Computed values

1T-tin(IV) selenide (space group P-3m1, no. 164) (temperature: 300, carriers: holes, doping: 20) was studied in AMSET in r2SCAN with spin-orbit coupling, where its Seebeck coefficient with 10²⁰ holes per cm³ at 300 K by AMSET equals 223 μV/K.